Within ωB97M-V/SMD//B3LYP-D4, hydrolytic cleavage of the silicon–germanium bond of the SiGe model compound SiH₃-GeH₃ facilitated by aqueous H₃PO₄ (3 further explicit waters, etchant at 1 mol/L, direct path with no adduct) (remark: this method missed its lab check; ωB97M-V's barriers for Ge and SiGe are far above those from measured etch rates) is found to have a gas-phase electronic energy component of the Gibbs free energy of activation at 25 °C of 61.3 kJ mol⁻¹, an implicit-solvent correction to the activation free energy at 25 °C of 6.8 kJ mol⁻¹, a zero-point energy contribution to the Gibbs free energy of activation at 25 °C of 1.3 kJ mol⁻¹, a thermal enthalpy contribution to the Gibbs free energy of activation at 25 °C of -1.0 kJ mol⁻¹ and an entropic contribution (−TΔS‡) to the Gibbs free energy of activation at 25 °C of 51.7 kJ mol⁻¹.
Within ωB97M-V/SMD//B3LYP-D4, the aqueous cleavage of the Si-C bond of Si(OH)3-CH3 (a cluster model of a low-k organosilicate) by OH⁻ (4 further explicit waters, etchant at 1 mol/L, associative path) (remark: this method missed its lab check; B3LYP-D4 and ωB97M-V disagree, so the saddle may be misplaced) is found to have a gas-phase electronic energy component of the Gibbs free energy of activation at 25 °C of 124.9 kJ mol⁻¹, an implicit-solvent correction to the activation free energy at 25 °C of 10.4 kJ mol⁻¹, a zero-point energy contribution to the Gibbs free energy of activation at 25 °C of -5.2 kJ mol⁻¹, a thermal enthalpy contribution to the Gibbs free energy of activation at 25 °C of -2.3 kJ mol⁻¹ and an entropic contribution (−TΔS‡) to the Gibbs free energy of activation at 25 °C of 5.8 kJ mol⁻¹.
Within ωB97M-V/SMD//B3LYP-D4, Si–O hydrolysis of Si(OH)₃–OGe(OH)₃ (cluster model of SiGe oxide) in aqueous solution with NH₃ assistance (3 further explicit waters, etchant at 1 mol/L, associative path) (remark: this method missed its lab check) is found to have a gas-phase electronic energy component of the Gibbs free energy of activation at 25 °C of 66.9 kJ mol⁻¹, an implicit-solvent correction to the activation free energy at 25 °C of -23.0 kJ mol⁻¹, a zero-point energy contribution to the Gibbs free energy of activation at 25 °C of 4.2 kJ mol⁻¹, a thermal enthalpy contribution to the Gibbs free energy of activation at 25 °C of -3.9 kJ mol⁻¹ and an entropic contribution (−TΔS‡) to the Gibbs free energy of activation at 25 °C of 10.3 kJ mol⁻¹.
Within ωB97M-V/SMD//B3LYP-D4, the aqueous cleavage of the Si-O bond of Si(OH)2-O in the ring Si(OH)2O(SiH2O)2 (a cluster model of strained SiO2) by H2PO4⁻ (3 further explicit waters, etchant at 1 mol/L, associative path) (remark: this method missed its lab check) is found to have a gas-phase electronic energy component of the Gibbs free energy of activation at 25 °C of -158.3 kJ mol⁻¹, an implicit-solvent correction to the activation free energy at 25 °C of 154.7 kJ mol⁻¹, a zero-point energy contribution to the Gibbs free energy of activation at 25 °C of 4.8 kJ mol⁻¹, a thermal enthalpy contribution to the Gibbs free energy of activation at 25 °C of -2.1 kJ mol⁻¹ and an entropic contribution (−TΔS‡) to the Gibbs free energy of activation at 25 °C of 60.4 kJ mol⁻¹.